Computed values

Crystal, Symmetry, Functional, Remark, H adsorption energy (HSE06+D4) [eV]
Ni5Zn3GaAs(0001), "R3m, rhombohedral", the study of adsorption in HSE06+D4 (starting from r2SCAN+rVV10's structures), on one of two sides that nearly tie, -0.55